Calculated properties

| Formula | Space group | Case | Method | Result |
|---|---|---|---|---|
| Ca3Sc4O8 | P4332 | - | r2SCAN meta-GGA | absolute reflectance anisotropy between polarizations at 633 nm 0 points; imaginary part of the interband dielectric function averaged over 800–2500 nm 2.4; average C_abs/V of a small sphere in water (λ = 700–1350 nm) 44.3 μm² per μm³; average C_abs/V of a small sphere in water (λ = 400–700 nm) 5.3 μm² per μm³ |
| B2 RuHf | Pm-3m | spin-orbit: if heavy | the Boltzmann equation for a metal (on r2SCAN's electron-phonon coupling, with PBEsol's spin-orbit correction) | phonon-limited electrical resistivity at room temperature (r2SCAN, including any spin-orbit correction) 5.97 μΩ·cm; ρ_ph(300 K) along the best-conducting direction (r2SCAN, SOC-corrected where applicable) 5.97 μΩ·cm; r2SCAN electrical resistivity anisotropy ratio (max/min, including any SOC correction) 1.00; electron MFP at room temperature (r²SCAN, incl. SOC correction if any) 49.0 nm; Drude transport lifetime τ_tr at room temperature 50.0 fs; r2SCAN square-wire resistivity ρ (w = 8 nm, T = 300 K, any SOC correction included) 38.4 μΩ·cm |
| Cd5OS4 | I-4m2 | - | r2SCAN meta-GGA | computed band gap E_g 1.17 eV |
| Au5Ta3Mg4 | P4/mmm | - | r2SCAN meta-GGA | bulk modulus B_0 117 GPa |
| Sn3Na2CsSb3 | P3m1 | - | r2SCAN+rVV10 | heat of formation -0.35 eV/atom |
| MgZn5As4 | I41cd | - | r2SCAN+rVV10 | heat of formation -0.29 eV/atom |
| CdTi2O5 | Cmcm | - | r2SCAN, of the electrons alone, at long wavelengths | n_max − n_min 0.150; refractive index n 2.364 |
| CdNi2Lu | Fm-3m | spin-orbit: if heavy | Eliashberg theory (on r2SCAN's linear response, with PBEsol's spin-orbit correction) | T_c (iso. Eliashberg, r2SCAN, incl. any SOC correction) 0.1 K; anisotropic Eliashberg T_c (r2SCAN, with any spin-orbit correction) 0.2 K; r2SCAN electron-phonon coupling constant λ including any spin-orbit correction 0.39; Allen-Dynes logarithmic average frequency ω_ln (r2SCAN, any SOC correction included) 9.4 meV; electronic heat capacity coefficient calculated with r2SCAN, after any correction for spin-orbit interaction 8.47 mJ/(mol K²); defect-free London length λ_L calculated with r2SCAN, including the spin-orbit correction if any 40 nm |